Calculated properties

HSE06 gives a neutral Ba vacancy (site 2 of 2) in Ba3MgFe2O9 in P-3m1 (30-atom cell) a computed highest occupied to lowest unoccupied eigenvalue gap of 0.000 eV and a largest on-site spin moment of 2.631 Bohr magnetons.

HSE06 predicts that a neutral ruthenium-site vacancy (VRu) (next to 2 Al, 3 Ni, 3 Ru and 6 Ti) in trigonal Ti-Ru-Ni-Al compound Ti2Ru2NiAl in P3m1, no. 156 (calculated in a cell of 36 atoms) has a DOS near E_F (about ±0.4 eV) of 0.560 states/eV per atom.

r²SCAN gives a (11-20) slab of rhombohedral Hf-Ta-Nb compound HfTa2Nb2 in R-3m, no. 166 (slab thickness = 11.7 Å) an average nearest-neighbor distance of 2.756 Å, a separation of the film's two opposite outermost atomic planes of 9.433 Å and a minimum atomic pair distance r_min of 2.657 Å.

r²SCAN predicts that orthorhombic Co-Ru-Cu compound CoRu3Cu3 in Imm2, no. 44 has a density of 10.37 g/cm^3, an average nearest-neighbor distance of 2.556 Å, a lattice constant a of 2.658 Å, a lattice constant b of 3.662 Å, a c-axis length of 18.18 Å and a Ru–neighbour distance averaged over the 12 closest atoms of 2.622 Å.